Crystal, Space group, Method, Longitudinal speed of sound in a polycrystal [km/s], Transverse speed of sound in a polycrystal [km/s], Elastic Debye temperature [K]
Al6AsP2Sb3, Pmm2, PET-OMat-S (machine-learned potential), 5.427, 3.098, 347.6
Sc2GaAlN4, Cm, DFT-PBE, 8.653, 5.047, 763.8